Computed values

SrBiO3 [P21/c] / DFT-r2SCAN / mean linear thermal expansion at 300 K 11.0 ppm/K / mean linear thermal expansion from 300 to 1000 K 12.0 ppm/K / fully quasi harmonic thermal expansion at 300 K 11.6 ppm/K / mean Gruneisen parameter at 300 K 1.68 / thermal pressure at 300 K 3.9 MPa/K / zero point swelling 0.63 % of volume
La3CuO2S3 [Pnma] / DFT-r2SCAN / rms displacement along one axis at 298 K (La) 0.078 Å / rms displacement along one axis at 298 K (Cu) 0.108 Å / rms displacement along one axis at 298 K (O) 0.083 Å / rms displacement along one axis at 298 K (S) 0.088 Å
Ca2Pd(PO4)2 [C2/m], hole-type charge carriers / HSE06 + SOC (remark: The holes are so heavy that they may hop rather than move in bands, which the calculation assumes) / Seebeck coefficient at 900 K (doping 1e+18 per cm³) 817 μV/K / Seebeck coefficient at 900 K (doping 1e+19 per cm³) 619 μV/K / Seebeck coefficient at 900 K (doping 1e+20 per cm³) 420 μV/K / Seebeck coefficient at 900 K (doping 1e+21 per cm³) 218 μV/K
Li3NbO4 [P2/c] / DFT-r2SCAN / mean on site force constant (Li) 54 N/m / mean on site force constant (Nb) 558 N/m / mean on site force constant (O) 209 N/m